Formula, Space group, Case, Functional, Remark, Result
tetragonal PbTiO₃, P4mm, point defect Ag_Ti, DD-RSH-CAM, this charge state isn't settled, "distance from the Ag atom to its nearest neighbour, O (charge -3) 2.17 Å; displacement of the Ag atom from the lattice site (charge -3) 0.32 Å"
rhombohedral BaTiO₃, -, point defect Ag_Ba, DD-RSH-CAM, -, "distance from the Ag atom to its nearest neighbour, O (charge +1) 1.98 Å; displacement of the Ag atom from the lattice site (charge +1) 1.40 Å; distance from the Ag atom to its nearest neighbour, O (charge -1) 2.62 Å; displacement of the Ag atom from the lattice site (charge -1) 0.21 Å"
α-NbO2, I41/a, interstitial Ag, DFT (r2SCAN), this charge state isn't settled, "distance from the Ag atom to its nearest neighbour, O (charge +3) 2.15 Å"
ferroelectric LiNbO3, R3c, Ag on Li's site, DFT (r2SCAN), this charge state isn't settled, "distance from the Ag atom to its nearest neighbour, O (charge +2) 2.13 Å; displacement of the Ag atom from the lattice site (charge +2) 0.06 Å; distance from the Ag atom to its nearest neighbour, O (charge -1) 2.17 Å; displacement of the Ag atom from the lattice site (charge -1) 0.55 Å"
HfO2, Pca21, interstitial Ag, hybrid DFT (HSE06), this charge state isn't settled, "distance from the Ag atom to its nearest neighbour, O (charge -5) 2.20 Å"
MgZnO₂, Pmc2₁, "point defect Ag_Zn, atomically ordered alloy", DD-RSH-CAM, -, "distance from the Ag atom to its nearest neighbour, O (charge +1) 2.08 Å; displacement of the Ag atom from the lattice site (charge +1) 0.12 Å; distance from the Ag atom to its nearest neighbour, O (charge 0) 2.06 Å; displacement of the Ag atom from the lattice site (charge 0) 0.07 Å; distance from the Ag atom to its nearest neighbour, O (charge -1) 2.27 Å; displacement of the Ag atom from the lattice site (charge -1) 0.02 Å"